{"formula": "Fm-3m CaF2(110) covered by F-43m InAs(110)", "xc": "r2SCAN+rVV10", "ideal work of separation (W_sep) [J m-2]": 0.30, "shortest film–substrate distance [Å]": 2.13, "potential step due to the interface dipole [eV]": 2.26}
{"formula": "Imma Zn2SnO4(001) [spinel (100)] covered by P4_2/mnm RuO2(110)", "xc": "r2SCAN+rVV10", "remark": "this method failed a lab check: work of separation", "ideal work of separation (W_sep) [J m-2]": 1.25}
{"formula": "β-NaFeO2-type LiGaO2(010) covered by Cu(001)", "xc": "r2SCAN+rVV10", "remark": "this method failed a lab check: a work of adhesion's change between two substrates", "separation work [J m-2]": 1.35, "W_adh (upper limit 2 × metal surface energy) [J m-2]": 1.35, "θ_c [°]": 109}
{"formula": "P6_3/mmc MoSe2(0001) covered by Pm-3m FeCo(110)", "xc": "r2SCAN+rVV10", "remark": "this method failed a lab check: work of separation", "ideal work of separation (W_sep) [J m-2]": 1.14}